Computed values

With PET-OMat-S (machine-learned potential), we obtain for PdIr₄ (C2/m) a volume of 15 Å³ per atom.

With DFT-LDA, we obtain for Mn substituting for Cd (next to 4 S) in HgCd2S2Se (P3m1) (1 in 8) (remark: doubtful) a net spin moment of the cell of 4.9 μB.

With GGA-PBE, we obtain for Sb substituting for Ge (site 2 of 2) in Ge5HfN8 (I-4) (1 in 10) (remark: doubtful) a net spin moment of the cell of 0.409 μB and a largest spin moment on one atom of 0.062 μB.

Calculations on a (010) slab of NbWO₄ (Cmmm) (3.5 Å slab) with GGA-PBEsol yield a surface energy of 1.4 J/m².

Calculations on a (010) slab of hafnium oxide (Pca2₁) (10.1 Å slab) with GGA-PBE yield an ionization energy of 7.0 eV.

As measured, HfN (Fm-3m) has a Poisson's ratio of 0.25 (cubic) and a Debye temperature of 421 K (B1, calorimetric, computed per mole of metal atoms only, low-temperature specific heat). With DFT-LDA, we obtain for rock-salt hafnium nitride a Poisson's ratio (Hill average) of 0.259, a longitudinal speed of sound in a polycrystal of 6.172 km/s, a transverse speed of sound in a polycrystal of 3.518 km/s and an elastic Debye temperature of 521.5 K.

Calculations on a (112̄0) slab of Zn₂STe (R3m) (4.0 Å slab) with GGA-PBEsol yield a mean distance to the nearest neighbour of 2.328 Å, a distance between the film's outermost nuclei of 2.846 Å and a shortest distance between two atoms of 2.247 Å.

When GaS (P63/mmc) is measured, the band gap is 2.5 eV. With r²SCAN+D3(BJ), we obtain for β-GaS (P63/mmc) a theoretical widest gap near the Fermi level of 1.828 eV and a theoretical gap between filled and empty levels of 1.828 eV.

With GGA-PBEsol, we obtain for Li₄C₂SO₅ (C2) a density of 2.078 g/cm³, a mean distance to the nearest neighbour of 1.537 Å, a lattice constant a of 8.893 Å, a lattice constant b of 5.236 Å, a lattice constant c of 6.225 Å and a β of the conventional cell of 115.4 °.

Calculations on a slab cut parallel to the (001) plane of indium (approximately 7 Å thick, with Al on the outermost In sites) with r²SCAN yield a work function of 3.8 eV.

Calculations on a (001) slab of rock-salt magnesium sulfide (7.8 Å slab) with GGA-PBE yield an ionization energy of 5.6 eV.

With GGA-PBE, we obtain for TaSiC₂ (P6₃mc) a lattice constant a of 3.225 Å and a lattice constant c of 11.07 Å.

With BLYP, we obtain for a (010) slab of NiFeB₂ (Pmn2₁) (5.1 Å slab) a density of states within about 0.2 eV of the Fermi level of 1.048 states/eV per atom.

Calculations on Cd₄Te₃Se (P4̄3m) with vdW-DF-cx yield a bulk modulus of 47 GPa.

With GGA-PBE, we obtain for the (111) surface of NiTi2 (Fm-3m) (13.5 Å film) a work function of 3.0 eV.

Calculations on La6In2CO (P4/mmm) with r²SCAN (remark: doubtful: it includes the strain energy of another functional's geometry) yield a formation energy of -1.1 eV per atom.

Calculations on a two-dimensional crystal of copper indium telluride (P4̄m2) (3-layer stack) with PET-OMat-S+D3(BJ) (machine-learned potential) yield a cleavage energy of 0.5 J/m².

With GGA-PBE, we obtain for GeC₃Si₆ (Cm) (remark: doubtful: the cell and its end members may not have kept one structure) an energy of mixing from Ge2Si3 and C2Si3 in the Cm structure of -89.66 meV/atom.

Calculations on a two-dimensional crystal of GaIn₂Se₂S (Cm) (number of layers: 1) with PBE+D3(BJ) (remark: doubtful) yield an electron affinity of 4.2 eV.

Experiment gives bulk C (diamond, Fd-3m) a band gap of 5.4 eV (0 K). With PBE0@PBE, we obtain for a (110) slab of cubic diamond (carbon) (film thickness: 16.4 Å, termination: H) a theoretical band gap of 3.3 eV.

With GGA-PBE, we obtain for the neutral O vacancy (V_O) in InNaOS (Pmm2) (32 atoms per supercell, pure elements as reference) a formation energy of 3.4 eV.

Calculations on the (010) surface of Ca4PAsI2 (C2/m) (4.4 Å film) with HSE06@PBE yield a theoretical band gap of 2.2 eV.

With PBE+D4, we obtain for a (112̄0) slab of Hg₂MgS₂Se (P3m1) (6.4 Å slab) an ionization energy of 5.8 eV.

With GGA-PBEsol, we obtain for a (110) slab of AgSe (F4̄3m) (8.3 Å slab) a surface energy of 0.3 J/m².

Calculations on the neutral Se vacancy (V_Se) (site 1 of 5) in In₈Se₅S₃ (Pm) (32-atom host supercell) with PBE+D3(BJ) yield a mean outward shift of the defect site's first shell of neighbours of -0.258 Å and a largest shift of a host atom of 0.299 Å.

With DFT-LDA, we obtain for a sheet of ZrSeTe (P3m1) (1 layer) a theoretical band gap of 0.0 eV.

With DFT-LDA, we obtain for Sc6B2TlSn (Fm-3m) (remark: doubtful: differences from other cells or methods may come from unequal k-meshes, smearings or other settings) a highest zone-centre vibration of the computed cell of 556.8 cm⁻¹.

Calculations on a (101̄0) slab of hcp strontium (P6₃/mmc) (10.8 Å slab) with r²SCAN+D4 (remark: doubtful) yield a density of states within about 0.2 eV of the Fermi level of 1.338 states/eV per atom.

Calculations on chalcopyrite zinc germanium phosphide (I4̄2d) with r²SCAN yield a highest zone-centre vibration of the computed cell of 396.8 cm⁻¹.

Calculations on C on the P site (C_P) (site 3 of 6) in Al₅InP₆ (P3m1) (dopant: C, 16.7%) with r²SCAN yield a theoretical widest gap near the Fermi level of 1.139 eV and a theoretical gap between filled and empty levels of 0.000 eV.

With GGA-PBE, we obtain for a (010) slab of Al₂ScInO₆ (P2₁/c) (10.3 Å slab) an ionization energy of 6.1 eV.

Calculations on a two-dimensional crystal of Sb₄Se₃S₃ with DFT-LDA yield a mean distance to the nearest neighbour of 2.595 Å, a height between the outermost atoms of 10.62 Å, a lattice constant a of 3.874 Å, a lattice constant b of 10.90 Å and a mean distance from S to its 2 nearest neighbours of 2.611 Å.